| crystal | space group | system | functional | remark | result |
|---|---|---|---|---|---|
| In7Te | Fm-3m | uniaxial strain ∥ [111]: -0.8% | PET-OMat-S (machine-learned potential) | - | average volume per atom 28.9 Å³ per atom |
| GaAl2B5N8 | P3m1 | - | r2SCAN+D3(BJ) | doubtful: the average over energy may be far from the value at the Fermi level itself, and can even change the other way | density of states within about 0.4 eV of the Fermi energy 0.067 states/eV per atom |
| Ru2FeAl | Fm-3m | under biaxial strain of +0.8% in the (110) plane | DFT (LDA) | not the ground state | density of states within about 0.2 eV of the Fermi energy 0.777 states/eV per atom; avg. Fermi velocity v_F 3.028 10⁵ m/s; spin polarization around the Fermi energy 42.73 %; largest on-site spin moment 2.505 μB; MAE per atom (> 0 for easy axis) 0.007 meV atom⁻¹; MCA energy density (+ easy axis, − easy plane) 0.089 MJ/m³ |
| SrBi2SnO6 | R3 | under biaxial strain of -2.4% in the (10-10) plane | DFT-r2SCAN | doubtful | m_h* (harmonic average over directions) 4.937 m0 |